Calculated properties

| Compound | Symmetry | System | Functional | Remark | Result |
|---|---|---|---|---|---|
| HfPdAgCd | F-43m | - | DFT (PBEsol) | - | E_f -0.32 eV per atom |
| PdAg2 | P-3m1 | on the lattice of PdZn2 | DFT-LDA | without LO-TO splitting | maximum zone-center phonon frequency (no LO-TO splitting) 297 cm⁻¹ |
| TaAu2 | P21/m | - | PET-OMat-S (machine-learned potential) | - | frequency of the highest optical mode at Γ in the computed cell 155.1 cm⁻¹ |
| ordered Mo0.25W0.75S3 | P4 | - | rVV10 | - | directional harmonic mean hole mass ⟨1/mh*⟩⁻¹ 1.411 mₑ; shear modulus (VRH average) 15.68 GPa; Hill-averaged Young's modulus 41.04 GPa; frequency of the highest optical mode at Γ in the computed cell 529.6 cm⁻¹; Hill-averaged Poisson ratio 0.309 |
| ordered PbS0.25Te0.75 | C2/m | -0.75% uniaxial strain along [010] | r²SCAN0 | - | calculated min. direct gap 1.913 eV |
| PtPd | Pmmn | - | vdW-DF2 | - | density of states N(E) averaged over approximately EF ± 0.2 eV 1.968 states/eV per atom; mean carrier speed at the Fermi energy 2.577 10⁵ m/s; intraband plasma frequency ωp (isotropic average) 6.440 eV; orientation-averaged ρλ product 5.174 10⁻¹⁶ Ω m² |
| MgZn2O3 | P3m1 | at 20 GPa | DFT (PBEsol) | without LO-TO splitting | maximum zone-center phonon frequency (no LO-TO splitting) 674 cm⁻¹ |
| As3BN4 | P-43m | on the lattice of In3BN4 | LAK | - | density of states N(E) averaged over approximately EF ± 0.2 eV 0.564 states/eV per atom |